DFT results

[transition-state theory on r2SCAN+rVV10] Si(100)-(2×1), with one Br on each dimer atom, etch step (*Si)2SiBr2 → the surface without it + SiBr2(g) (SiBr2 leaving; once the site has reacted with 1 HBr), 1.18 nm² cell (remark: this method missed its lab check on barriers; includes the strain of a crowded layer; the products lie above the transition state): log10 of the rate constant of crossing the barrier in s⁻¹ (25 °C) = -17.9, log10 of the rate constant of crossing the barrier in s⁻¹ (250 °C) = -4.1, log10 of the rate constant of crossing the barrier in s⁻¹ (600 °C) = 3.2
[transition-state theory on r2SCAN+rVV10] amorphous SiO2 with 4.1 OH per nm², reaction OH* + CF3COOH → O2CCF3* + H2O (surface group's replacement), 1.45 nm² cell (remark: not checked against measurements; one patch of a glass that a learned potential made): log10 of the rate constant of crossing the barrier in s⁻¹ (from the adsorbed state, 400 °C) = 3.3